Calculated properties

Fe lattice-matched in-plane to an Cu(110) substrate by rev-vdW-DF2 (remark: the same calculation in r2SCAN+rVV10 missed its lab check on wetting) => differential formation energy per atom of monolayer 1, unstrained bulk metal reference (wetting if negative) 0.88 eV, formation energy per atom of monolayer 2 relative to the unstrained bulk metal 0.01 eV, formation energy per atom of monolayer 3 relative to the unstrained bulk metal 0.12 eV, Δγ = (EML/sub − E_sub − N E_bulk)/A 1.53 J m⁻², adsorption energy per atom of the first monolayer, free-atom reference (positive = exothermic) 4.15 eV, subsurface burial energy of the first monolayer, per atom (negative if burial is favored) -0.32 eV
pseudomorphic V overlayer on clean cubic TaN(100) by PBEsol (remark: the same calculation in r2SCAN+rVV10 missed its lab check on wetting; depends on the slab's thickness, as the crystal is unstable; a soft, vacancy-free slab, unlike the real crystal; the slab's layers can slide, which moves energies by 0.2 eV) => differential formation energy per atom of monolayer 1, unstrained bulk metal reference (wetting if negative) 0.65 eV, formation energy per atom of monolayer 2 relative to the unstrained bulk metal -0.64 eV, Δγ = (EML/sub − E_sub − N E_bulk)/A 1.08 J m⁻²
Re lattice-matched in-plane to an Pd(110) substrate by rev-vdW-DF2 (remark: the same calculation in r2SCAN+rVV10 missed its lab check on wetting) => differential formation energy per atom of monolayer 1, unstrained bulk metal reference (wetting if negative) 1.48 eV, formation energy per atom of monolayer 2 relative to the unstrained bulk metal -0.33 eV, formation energy per atom of monolayer 3 relative to the unstrained bulk metal -0.11 eV, Δγ = (EML/sub − E_sub − N E_bulk)/A 2.19 J m⁻², adsorption energy per atom of the first monolayer, free-atom reference (positive = exothermic) 6.60 eV, subsurface burial energy of the first monolayer, per atom (negative if burial is favored) -1.08 eV
epitaxial Nb film lattice-matched in plane to single-layer MoS2 by r2SCAN+rVV10 (remark: this method missed its lab check on wetting) => differential formation energy per atom of monolayer 1, unstrained bulk metal reference (wetting if negative) 1.59 eV, formation energy per atom of monolayer 2 relative to the unstrained bulk metal -0.02 eV, formation energy per atom of monolayer 3 relative to the unstrained bulk metal 0.03 eV, Δγ = (EML/sub − E_sub − N E_bulk)/A 2.93 J m⁻², adsorption energy per atom of the first monolayer, free-atom reference (positive = exothermic) 5.17 eV
Co lattice-matched in-plane to an Ag(111) substrate by r2SCAN+rVV10 (remark: this method missed its lab check on wetting; the reference is hcp Co, though this method puts fcc lower) => differential formation energy per atom of monolayer 1, unstrained bulk metal reference (wetting if negative) 1.21 eV, formation energy per atom of monolayer 2 relative to the unstrained bulk metal 0.22 eV, formation energy per atom of monolayer 3 relative to the unstrained bulk metal 0.38 eV, Δγ = (EML/sub − E_sub − N E_bulk)/A 2.70 J m⁻²
Ag lattice-matched in-plane to an Pt(100) substrate by r2SCAN+rVV10 (remark: this method missed its lab check on wetting) => differential formation energy per atom of monolayer 1, unstrained bulk metal reference (wetting if negative) -0.54 eV, formation energy per atom of monolayer 2 relative to the unstrained bulk metal -0.04 eV, formation energy per atom of monolayer 3 relative to the unstrained bulk metal 0.00 eV, Δγ = (EML/sub − E_sub − N E_bulk)/A -1.12 J m⁻², adsorption energy per atom of the first monolayer, free-atom reference (positive = exothermic) 3.71 eV, subsurface burial energy of the first monolayer, per atom (negative if burial is favored) 0.58 eV
pseudomorphic Re on Rh(111) by r2SCAN+rVV10 (remark: this method missed its lab check on wetting; the slab's magnetism may be an artefact) => differential formation energy per atom of monolayer 1, unstrained bulk metal reference (wetting if negative) 0.22 eV, formation energy per atom of monolayer 2 relative to the unstrained bulk metal -0.08 eV, formation energy per atom of monolayer 3 relative to the unstrained bulk metal -0.02 eV, Δγ = (EML/sub − E_sub − N E_bulk)/A 0.56 J m⁻², adsorption energy per atom of the first monolayer, free-atom reference (positive = exothermic) 7.74 eV, subsurface burial energy of the first monolayer, per atom (negative if burial is favored) -0.72 eV
Nb lattice-matched in-plane to an Pt(110) substrate by rev-vdW-DF2 (remark: the same calculation in r2SCAN+rVV10 missed its lab check on wetting) => differential formation energy per atom of monolayer 1, unstrained bulk metal reference (wetting if negative) -0.87 eV, formation energy per atom of monolayer 2 relative to the unstrained bulk metal 0.25 eV, formation energy per atom of monolayer 3 relative to the unstrained bulk metal 0.05 eV, Δγ = (EML/sub − E_sub − N E_bulk)/A -1.27 J m⁻², subsurface burial energy of the first monolayer, per atom (negative if burial is favored) -1.16 eV
pseudomorphic niobium on the bare (0001) surface of θ-phase TaN terminated by tantalum by r2SCAN+rVV10 (remark: this method missed its lab check on wetting; the slab's magnetism may be an artefact) => differential formation energy per atom of monolayer 1, unstrained bulk metal reference (wetting if negative) -0.26 eV, formation energy per atom of monolayer 2 relative to the unstrained bulk metal 0.13 eV, formation energy per atom of monolayer 3 relative to the unstrained bulk metal 0.10 eV, Δγ = (EML/sub − E_sub − N E_bulk)/A -0.57 J m⁻², adsorption energy per atom of the first monolayer, free-atom reference (positive = exothermic) 7.02 eV
Ir lattice-matched in-plane to an Mg(0001) substrate by PBEsol (remark: the same calculation in r2SCAN+rVV10 missed its lab check on wetting) => differential formation energy per atom of monolayer 1, unstrained bulk metal reference (wetting if negative) 1.62 eV, formation energy per atom of monolayer 2 relative to the unstrained bulk metal 1.17 eV, formation energy per atom of monolayer 3 relative to the unstrained bulk metal 0.67 eV, Δγ = (EML/sub − E_sub − N E_bulk)/A 2.97 J m⁻², adsorption energy per atom of the first monolayer, free-atom reference (positive = exothermic) 6.76 eV, subsurface burial energy of the first monolayer, per atom (negative if burial is favored) -1.48 eV
Ni lattice-matched in-plane to an Rh(100) substrate by rev-vdW-DF2 (remark: the same calculation in r2SCAN+rVV10 missed its lab check on wetting) => differential formation energy per atom of monolayer 1, unstrained bulk metal reference (wetting if negative) -0.05 eV, formation energy per atom of monolayer 2 relative to the unstrained bulk metal 0.11 eV, formation energy per atom of monolayer 3 relative to the unstrained bulk metal 0.08 eV, Δγ = (EML/sub − E_sub − N E_bulk)/A -0.10 J m⁻², subsurface burial energy of the first monolayer, per atom (negative if burial is favored) 0.18 eV
pseudomorphic Ag on bare θ-TaN(0001), ending in Ta by rev-vdW-DF2 (remark: the same calculation in r2SCAN+rVV10 missed its lab check on wetting) => differential formation energy per atom of monolayer 1, unstrained bulk metal reference (wetting if negative) -0.57 eV, formation energy per atom of monolayer 2 relative to the unstrained bulk metal -0.16 eV, formation energy per atom of monolayer 3 relative to the unstrained bulk metal -0.02 eV, Δγ = (EML/sub − E_sub − N E_bulk)/A -1.23 J m⁻², adsorption energy per atom of the first monolayer, free-atom reference (positive = exothermic) 3.34 eV